Simulation summary

gas-phase reaction Te(CF3)2 → Te(CF3) + CF3 by ωB97M-V//PBE0-D3(BJ) (remark: spin-orbit coupling is treated only roughly) → bond strength as the dissociation enthalpy at T = 298 K 211.1 kJ/mol, reaction Gibbs energy, ΔrG, at T = 298 K and p = 1 bar 158 kJ/mol, reaction Gibbs energy, ΔrG, at T = 500 K and p = 1 bar 120 kJ/mol, reaction Gibbs energy, ΔrG, at T = 700 K and p = 1 bar 83 kJ/mol
a-InGaZnO₄ (low density, 5.53 g/cc), Zn atom (bonded to 5 O; to 4 O without the defect; 3.63 Å from the defect) at interstitial H (charge -1; as H on metal; nearest metals Zn at 1.7 Å, Ga at 1.8 Å, Zn at 2.2 Å, Ga at 2.9 Å and Ga at 3.1 Å) by HSE06 on r2SCAN geometries (remark: such values missed their lab check; a learned potential made the glass; usually not the lowest form at this charge) → C_Q(⁶⁷Zn) -26.2 MHz
Al₃Sc, open [11-2] step on the (111) surface, L12 structure, unreconstructed, one layer high, from the vicinal (132) surface with terraces 5.8 Å wide, second lowest-energy edge termination in PBEsol at midway chemical potentials, whose least coordinated atom is Al with 6 neighbours, with 0.33 fewer Sc atoms per period than the crystal and its terraces would have, for the Al atom with 8 neighbours within 3.46 Å by GGA-PBEsol → z − z_bulk (z along the outward normal of the vicinal surface) -0.03 Å, average bond length change relative to bulk -1.3 %
hexagonal GaN, Si replacing N, charge 0, Cs but nearly C3v symmetry, local vibrational mode: the 2nd highest of 3, in a phonon gap by r²SCAN (remark: its lab check passed, but had no case like this) → isotopic shift Δν in the harmonic approximation (³⁰Si relative to ²⁸Si at the Si atom of the defect) -9.2 cm-1